Task: estimate the optB86b-vdW result for Sc6IrAg5 intermetallic [Cmmm].
Answer: density of states N(E) averaged over approximately E_F ± 0.4 eV 0.850 states/eV per atom

Q: What does PET-OMat-S (machine-learned potential) give for CrCoNi2S4 (chromium cobalt nickel sulfide) [P-42m]?
A: The average volume per atom is 17.4 Å3/atom.